{"formula": "GaRu2Zr", "sg": "Fm-3m", "xc": "r²SCAN", "states at the Fermi level per eV per atom of its element (Ru 4d)": 1.21, "states at the Fermi level per eV per atom of its element (Zr 4d)": 0.41, "states at the Fermi level per eV per atom of its element (Ga 4s)": 0.16, "states at the Fermi level per eV per atom of its element (Ga 4p)": 0.35}
{"formula": "InRu4Sn6", "sg": "I-42m", "xc": "r²SCAN", "states at the Fermi level per eV per atom of its element (Ru 4d)": 0.98, "states at the Fermi level per eV per atom of its element (In 5s)": 0.054, "states at the Fermi level per eV per atom of its element (In 5p)": 0.19, "states at the Fermi level per eV per atom of its element (Sn 5s)": 0.045, "states at the Fermi level per eV per atom of its element (Sn 5p)": 0.24}
{"formula": "NiO4Pt", "sg": "Cmmm", "xc": "r2SCAN+U", "states at the Fermi level per eV per atom of its element (Ni 3d)": 0.053, "states at the Fermi level per eV per atom of its element (Pt 5d)": 0.052, "states at the Fermi level per eV per atom of its element (O 2p)": 0.051}
{"formula": "AuSi2Y2", "sg": "C2/m", "xc": "r²SCAN", "states at the Fermi level per eV per atom of its element (Y 4d)": 0.92, "states at the Fermi level per eV per atom of its element (Au 5d)": 0.10, "states at the Fermi level per eV per atom of its element (Si 3p)": 0.24}